Calculated properties

Calculations on gaseous VCp⁻ (sextet, anion of: (cyclopentadienyl)vanadium) with ωB97X-D3(BJ) (remark: a ground state's spin is unsure) yield a shortest V–C bond length (central atom to ligand) of 2.356 Å and a longest centre–ligand distance r_max(V–C) of 2.371 Å.